According to r2SCAN+rVV10, CsIClF in R3m has an electron density of states mass of 2.2 m_e, an effective density of conduction states at 300 K of 8e+19 per cm³, a distance to the next conduction band of 3.20 eV, a hole mass of 2.1 m_e, a hole density of states mass of 5.7 m_e and an effective density of valence states at 300 K of 3.5e+20 per cm³.